DFT results

compound	space group	functional	result
Al2SeS	P-6m2, hexagonal	r²SCAN+D3(BJ)	calculated lowest direct band-gap energy E_dir 2.720 eV
GeBi3SbS7	P3m1, trigonal	rev-vdW-DF2	ΔHf -0.41 eV per atom